Simulation summary

A 2D form of rhombohedral Sb₂Te₃ [R3̄m] (2 layers) was studied in PBE+D3(BJ), where its mean NN distance equals 3.028 Å, its thickness d from the bottommost to the topmost atom equals 17.41 Å and its average spacing between adjacent layers equals 10.03 Å.

the (110) cubic GePtZr surface [F4̄3m] (10.8 Å film) was studied in GGA-PBE, where its electron affinity equals 3.83 eV.